Simulation summary

Task: estimate the PBEsol result for a Fe-for-Al substitution in Ta2MoAlN2 (tantalum molybdenum aluminum nitride) (space group P4/nmm) (1-in-8 replacement).
Answer: mean density of states in a window of roughly ±0.4 eV centred on EF 0.313 states/eV per atom